{"formula": "Mo₂Os₂Ir₅Pt", "sg": "C2/m, monoclinic", "xc": "r²SCAN", "net spin moment [μB per atom]": 0.0}
{"formula": "Ca4Sn3(AsS6O24)(AsO4)(SO4)5", "sg": "P1", "xc": "r2SCANh", "net spin moment [μB per atom]": 0.0}
{"formula": "Ba3Pd2Te", "sg": "Cmmm", "xc": "r2SCAN+rVV10", "net spin moment [μB per atom]": 0.0}
{"formula": "Ba₄Fe₆O₁₂Te", "sg": "I4̄3m, cubic", "xc": "r2SCAN+U+rVV10", "net spin moment [μB per atom]": 0.0}
{"formula": "Ti₈SnO", "sg": "C222₁, orthorhombic", "xc": "r²SCAN", "net spin moment [μB per atom]": 0.0}
{"formula": "Li₃YAu₁₂", "sg": "Im3̄m, cubic", "xc": "r²SCAN", "net spin moment [μB per atom]": 0.0}
{"formula": "WTeSe", "sg": "P2₁/m, monoclinic", "xc": "r2SCAN+rVV10", "net spin moment [μB per atom]": 0.0}
{"formula": "Pd10AgAu5In2Sn2", "sg": "C2/m", "xc": "r²SCAN", "net spin moment [μB per atom]": 0.0}
{"formula": "SmTiO2N", "sg": "Pmc21", "xc": "r2SCANh", "remark": "4f moments left out", "net spin moment [μB per atom]": 0.0}
{"formula": "ordered Hf₀.₅Zr₀.₅C", "sg": "Fd3̄m, cubic", "xc": "r²SCAN", "net spin moment [μB per atom]": 0.0}
{"formula": "2H-NbS2", "sg": "P63/mmc", "xc": "r2SCAN+rVV10", "net spin moment [μB per atom]": 0.0}
{"formula": "rocksaline MgWN₂", "xc": "HSE06", "net spin moment [μB per atom]": 0.0}